First-principles data

## CdCu2SiTe4 (Aem2, orthorhombic)
DFT-r2SCAN results
unit cell dimension a: 8.581 Å
lattice parameter b: 8.726 Å
c lattice constant: 12.10 Å
density ρ: 5.703 g/cm^3
mean nearest-neighbour distance: 2.571 Å
mean bond length at the Te site for 4-fold coordination: 2.646 Å
measured: CdCu2SiTe4 (tetragonal, I-42m): density 5.8811 g/cm³ (calculated from X-ray cell)

## Al3Co4Ni2Ti3 (P4mm, tetragonal)
DFT-PBEsol results
unit cell dimension a: 2.870 Å
c lattice constant: 17.67 Å

## Ge11Sn (Cm, monoclinic)
DFT-r2SCAN results
unit cell dimension a: 17.75 Å
lattice parameter b: 4.065 Å
c lattice constant: 8.138 Å

## CoPt2 (P-62m), Ni substituting for Pt (12-fold site), 1 in 18
DFT-PBEsol results
unit cell dimension a: 7.256 Å
c lattice constant: 2.682 Å
⟨d⟩ from the doped site to its 12 NNs: 2.652 Å
relative change in mean atomic volume: -1.209 %

## Fr3RbAg4 (Pmmm)
DFT-r2SCAN results
unit cell dimension a: 4.440 Å
lattice parameter b: 6.288 Å
c lattice constant: 12.55 Å
density ρ: 5.622 g/cm^3
mean nearest-neighbour distance: 3.790 Å
mean bond length at the Ag site for 8-fold coordination: 3.847 Å

## CaIrNiP2 (I-4m2, tetragonal)
DFT-r2SCAN results
unit cell dimension a: 3.971 Å
c lattice constant: 9.554 Å
density ρ: 7.781 g/cm^3
mean nearest-neighbour distance: 2.461 Å
shortest interatomic distance d_min: 2.296 Å

## Ga3In5Sb8 (P1, triclinic)
DFT-r2SCAN results
unit cell dimension a: 4.528 Å
lattice parameter b: 7.850 Å
c lattice constant: 15.66 Å

## AgAuTi4 (P4/mmm, tetragonal)
DFT-r2SCAN results
unit cell dimension a: 2.982 Å
c lattice constant: 11.50 Å
density ρ: 8.058 g/cm^3
mean nearest-neighbour distance: 2.828 Å
mean bond length at the Ti site for 12-fold coordination: 2.887 Å

## Ni7Zn (Fm-3m, cubic), Fe(Ni) center (next to 12 Ni), 1-in-28 replacement
DFT-r2SCAN results
unit cell dimension a: 7.015 Å
⟨d⟩ from the doped site to its 12 NNs: 2.487 Å
relative change in mean atomic volume: 0.435 %

## GeSi3Sn4 (Amm2, orthorhombic), Pb(Ge) center, 1-in-4 replacement
DFT-r2SCAN results
unit cell dimension a: 4.304 Å
lattice parameter b: 8.537 Å
c lattice constant: 12.18 Å
⟨d⟩ from the doped site to its 4 NNs: 2.799 Å
relative change in mean atomic volume: 1.752 %

## Pb4SnSe2Te3 (C2/m), Bi substituting for Te (site 2 of 2), 1 in 9
DFT-r2SCAN results
remark: doubtful: the cells may differ in a second way, such as a distortion that only some of them made, so their differences needn't come from the stated change
unit cell dimension a: 7.935 Å
lattice parameter b: 4.477 Å
c lattice constant: 18.40 Å
⟨d⟩ from the doped site to its 6 NNs: 3.202 Å
relative change in mean atomic volume: 0.721 %

## T′-CuLa2O4, Se(O) center (4-fold site), 1-in-20 replacement
DFT-r2SCAN results
unit cell dimension a: 4.050 Å
c lattice constant: 12.76 Å
⟨d⟩ from the doped site to its 4 NNs: 2.743 Å
relative change in mean atomic volume: 4.099 %

## Ti3WAl2C2 (P3m1), Ag substituting for Ti (site 2 of 3), 1 in 12
DFT-r2SCAN results
unit cell dimension a: 3.030 Å
c lattice constant: 13.75 Å
⟨d⟩ from the doped site to its 3 NNs: 2.440 Å
relative change in mean atomic volume: 0.833 %

## MgPd4Zn3 (P4/mmm, tetragonal), Pb(Mg) center, x_Pb = 25%
DFT-r2SCAN results
unit cell dimension a: 4.098 Å
c lattice constant: 6.956 Å
⟨d⟩ from the doped site to its 12 NNs: 2.841 Å
relative change in mean atomic volume: 2.206 %

## Pb7Se6Te (C2/m)
DFT-HSE06 results
unit cell dimension a: 13.91 Å
lattice parameter b: 6.233 Å
c lattice constant: 9.834 Å
density ρ: 8.075 g/cm^3
mean nearest-neighbour distance: 3.065 Å
β (conventional cell): 98.13 deg

## CoNbRu5Ta (P4/mmm, tetragonal), Fe(Co) center, 1-in-4 replacement
DFT-PBEsol results
unit cell dimension a: 3.832 Å
c lattice constant: 7.574 Å
⟨d⟩ from the doped site to its 12 NNs: 2.687 Å
relative change in mean atomic volume: 0.224 %

## CaGa4O7 (C2/c, monoclinic), Ge(Ga) center (site 1 of 2), 1-in-8 replacement
DFT-r2SCAN results
unit cell dimension a: 13.14 Å
lattice parameter b: 9.159 Å
c lattice constant: 5.647 Å
⟨d⟩ from the doped site to its 4 NNs: 1.798 Å
relative change in mean atomic volume: 1.433 %

## AlGaPdRu (F-43m, cubic)
DFT-r2SCAN results
unit cell dimension a: 6.027 Å

## MgZr, (001) film, about 10 Å thick ({100} on the underlying cubic axes)
DFT-PBEsol results
unit cell dimension a: 3.054 Å
mean nearest-neighbour distance: 3.054 Å
thickness t measured between outermost atomic centres: 6.966 Å

## Ca2Ga2Sr (I4/mmm, tetragonal)
DFT-r2SCAN results
unit cell dimension a: 4.893 Å
c lattice constant: 12.98 Å

## BaSe3Si (C2/m, monoclinic), As(Se) center (3-fold site), x_As = 8.33%
DFT-r2SCAN results
unit cell dimension a: 11.72 Å
lattice parameter b: 9.493 Å
c lattice constant: 5.280 Å
⟨d⟩ from the doped site to its 2 NNs: 2.369 Å
relative change in mean atomic volume: 0.433 %

## AsGaIn3PSb2 (Pm, monoclinic)
DFT-r2SCAN results
unit cell dimension a: 7.563 Å
lattice parameter b: 4.373 Å
c lattice constant: 7.581 Å
density ρ: 5.377 g/cm^3
mean nearest-neighbour distance: 2.594 Å
mean bond length at the P site for 4-fold coordination: 2.574 Å

## W2MoAl8 (C2/m), In substituting for Al (next to 7 Al and 5 W), 1 in 24
DFT-r2SCAN results
unit cell dimension a: 9.169 Å
lattice parameter b: 3.671 Å
c lattice constant: 10.06 Å
⟨d⟩ from the doped site to its 12 NNs: 2.867 Å
relative change in mean atomic volume: 1.391 %

## Cl3CsSr (P4/mbm, tetragonal), I(Cl) center (2-fold site), 1-in-18 replacement
DFT-HSE06 results
unit cell dimension a: 7.890 Å
c lattice constant: 5.905 Å
⟨d⟩ from the doped site to its 2 NNs: 3.190 Å
relative change in mean atomic volume: 1.929 %